Simulation summary

With GGA-PBEsol, we obtain for CdInGaSe2Te2 in No. 5 (-1.2% [001] uniaxial strain) (remark: doubtful) a static k value of 12.4. Calculations on BaCaCu in No. 129 with GGA-PBEsol yield an electronic density of states near the Fermi level (within about 0.2 eV) of 0.976 states/eV per atom, a G_VRH of 10.42 GPa, a Hill-averaged Young's modulus of 26.88 GPa, a C11 of 44.26 GPa, a C12 of 12.39 GPa and a C13 of 13.51 GPa. Calculations on Sc3Se2SF3 in No. 155 with PET-MAD-S 1.6+D3(BJ) (machine-learned potential) (remark: without LO-TO splitting) yield a highest optical phonon frequency at Γ of 387 cm^-1. With r²SCAN, we obtain for Lu4O in No. 221 a density of 10.74 g/cm³, a ⟨dNN⟩ of 2.600 Å, a lattice parameter a of 4.802 Å and an average distance from the Lu site to its first coordination shell of 3.064 Å. With r²SCAN, we obtain for cadmium diarsenide (CdAs2) in No. 98 a volume of 25.4 Å³/atom. With HSE06, we obtain for sodium disulfide (NaS) in No. 2 a lattice parameter a of 4.636 Å, a lattice parameter b of 4.869 Å, a cell parameter along the c axis of 5.473 Å, a density of 1.838 g/cm³ and a ⟨dNN⟩ of 2.453 Å. Experiment gives NaS (α, Na2O2 type, P-62m) a density of 2.01 g/cm³. With rev-vdW-DF2, we obtain for Au4H4Se3S in Cm a me* of 0.41 m_e. Calculations on Sn3Ge2C in I-4m2 with GGA-PBEsol yield a lowest ω_opt(Γ) (< 0 if imaginary) of 43.97 cm^-1.